DFT results

## ScTi2Co3 in P4/mmm
r2SCAN+rVV10 results
density of states within about 0.4 eV of the Fermi level: 0.440 states/eV per atom
spin polarisation near the Fermi level: 65.28 %
largest spin moment on one atom: 1.297 μB

## Sn$_3$CuPd$_4$Sr$_2$ in P$\bar{4}$m2, Pt$_\text{Pd}$ (site 1 of 3), 1 in 16
r2SCAN results
density of states within about 0.4 eV of the Fermi level: 0.489 states/eV per atom